DFT results

rMS-RPBEl gives Al_Zn (4-fold site) in CrZnSF₅ (P1, triclinic) (1 in 4) (remark: doubtful: it includes the strain energy of another functional's geometry) a substitution energy E_sub of -3.7 eV.

DFT-HSE06 gives Pb substituting for Ti (14-fold site) in Ti4GeN2 (Cmcm) (1 in 24) a substitution energy E_sub of 5.5 eV.